When OsTeSe in P213 is calculated with r2SCAN+rVV10, the crystallographic density Dx is 11.06 g/cm^3 and the cohesive energy per atom is 4.75 eV/atom.
We ran r2SCAN on Si2Zr3 in P63mc, No. 186 (spin polarisation off) and found that its crystallographic density Dx is 5.74 g/cm^3, its cohesive energy per atom is 6.14 eV/atom and its N(EF) is 0.524 per eV per atom. In the lab, Si2Zr3 (tetragonal, P4/mbm) shows a density of 5.9 g/cm³ (theoretical density).
We ran r2SCAN on FInRa2Sb2 in P42/mcm, No. 132 and found that its crystallographic density Dx is 6.53 g/cm^3, its energy above the convex hull of competing phases is -13 meV atom⁻¹ and its cohesive energy per atom is 3.57 eV/atom.
We ran r2SCAN on AcGe3 in I4/mmm, No. 139 and found that its crystallographic density Dx is 7.90 g/cm^3, its cohesive energy per atom is 4.20 eV/atom and its N(EF) is 0.317 per eV per atom.
We ran r2SCAN+rVV10 on CaO13Si3Y4 in P-3, No. 147 and found that its crystallographic density Dx is 4.49 g/cm^3, its energy above the convex hull of competing phases is -26 meV atom⁻¹ and its cohesive energy per atom is 7.02 eV/atom.
When alpha-CTa2 in P-3m1, No. 164 is calculated with r2SCAN, the crystallographic density Dx is 14.99 g/cm^3, the cohesive energy per atom is 8.54 eV/atom and the N(EF) is 0.21 per eV per atom. As measured, it has a density of 15.04 g/cm³ (X-ray). As measured, CTa2 (hexagonal) has a cohesive energy of 8.58 eV per atom (atomization energy from thermochemical data at 298 K).
When AgGa(CO3)2 in R-3 is calculated with r2SCAN+rVV10, the crystallographic density Dx is 4.72 g/cm^3, the energy above the convex hull of competing phases is -25 meV atom⁻¹ and the cohesive energy per atom is 5.32 eV/atom.
We ran r2SCAN on B6PbSc4Tl in P3m1, No. 156 and found that its crystallographic density Dx is 6.62 g/cm^3, its cohesive energy per atom is 5.53 eV/atom and its N(EF) is 0.404 per eV per atom.
When Cu2Mg2NiSi in C2/m, No. 12 is calculated with HSE06, the crystallographic density Dx is 5.23 g/cm^3 and the energy above the convex hull of competing phases is 12 meV atom⁻¹.
We ran r2SCAN on ordered Hf0.5Ti0.5Pb in I4/mmm, No. 139 and found that its crystallographic density Dx is 11.97 g/cm^3, its energy above the convex hull of competing phases is 214 meV atom⁻¹, its cohesive energy per atom is 4.09 eV/atom and its N(EF) is 0.52 per eV per atom.
We ran r2SCAN+rVV10 on Br4Sb2Se in P1, No. 1 and found that its crystallographic density Dx is 4.77 g/cm^3, its energy above the convex hull of competing phases is 25 meV atom⁻¹ and its cohesive energy per atom is 2.58 eV/atom.
When KN2Nb in P212121, No. 19 is calculated with r2SCAN, the crystallographic density Dx is 3.59 g/cm^3 and the cohesive energy per atom is 5.22 eV/atom.
When Bi4MgNi2Y3 in R3m, No. 160 is calculated with HSE06+D3, the crystallographic density Dx is 8.63 g/cm^3.
We ran r2SCAN+rVV10 on Nb3Te2 in I4/mmm and found that its crystallographic density Dx is 7.86 g/cm^3, its cohesive energy per atom is 5.48 eV/atom and its N(EF) is 0.509 per eV per atom.
We ran r2SCAN on Ba6O25Sr4V6 in P3, No. 143 and found that its crystallographic density Dx is 4.53 g/cm^3, its energy above the convex hull of competing phases is 23 meV atom⁻¹ and its cohesive energy per atom is 6.00 eV/atom.
We ran r2SCAN on rock-salt ScS in Fm-3m and found that its crystallographic density Dx is 3.62 g/cm^3, its energy above the convex hull of competing phases is 16 meV atom⁻¹, its cohesive energy per atom is 5.60 eV/atom and its N(EF) is 0.51 per eV per atom. In the lab, it shows a density of 3.66 g/cm³ (NaCl type, 298 K).
We ran r2SCAN+D4 on ClNbTe in C2/m, No. 12 and found that its crystallographic density Dx is 5.68 g/cm^3, its energy above the convex hull of competing phases is 12 meV atom⁻¹ and its N(EF) is 0.13 per eV per atom.
When ScZr11N16 in P-4 is calculated with r2SCAN, the crystallographic density Dx is 6.83 g/cm^3, the energy above the convex hull of competing phases is 106 meV atom⁻¹, the cohesive energy per atom is 6.82 eV/atom and the N(EF) is 0.16 per eV per atom.
We ran r2SCAN on Al2BaSn2 in Pnma, No. 62 and found that its crystallographic density Dx is 4.89 g/cm^3, its cohesive energy per atom is 3.53 eV/atom and its N(EF) is 0.141 per eV per atom.
We ran r2SCAN on Ba2Ca2H5KS4Sr2 in Ccce, No. 68 and found that its crystallographic density Dx is 3.16 g/cm^3 and its cohesive energy per atom is 3.74 eV/atom.
When F6Li2V in R-3, No. 148 is calculated with r2SCAN+rVV10, the crystallographic density Dx is 3.02 g/cm^3, the energy above the convex hull of competing phases is 84 meV atom⁻¹ and the cohesive energy per atom is 4.65 eV/atom.
We ran r2SCAN on Li2Mg7O11Zn3 in P4/mmm, No. 123 and found that its crystallographic density Dx is 4.16 g/cm^3 and its cohesive energy per atom is 4.63 eV/atom.
When Hf2Lu3N4 in R-3m, No. 166 is calculated with r2SCAN, the crystallographic density Dx is 12.42 g/cm^3, the energy above the convex hull of competing phases is 92 meV atom⁻¹, the cohesive energy per atom is 6.74 eV/atom and the N(EF) is 0.21 per eV per atom.
When Na2C13(BH4) in P3, No. 143 is calculated with r2SCAN+rVV10, the crystallographic density Dx is 1.93 g/cm^3, the energy above the convex hull of competing phases is 19 meV atom⁻¹, the cohesive energy per atom is 6.02 eV/atom and the N(EF) is 0.06 per eV per atom.